Simulation summary

At the r2SCAN ΔSCF level, the H_i-In_Cd complex in zinc-blende cadmium(II) telluride (F-43m, cubic) (charge 0, atom: Te with 3 Cd at 2.81 Å and 1 In at 3.57 Å, 2.5 Å from the defect) (remark: such values missed their lab check, which had only other elements) shows a Te 3d binding energy shift with respect to the pristine bulk of -0.28 eV, an initial-state component of the tellurium 3d XPS chemical shift, referenced to the defect-free host of -0.25 eV and a final-state term of the Te 3d CLS (referenced to the defect-free bulk) of -0.03 eV.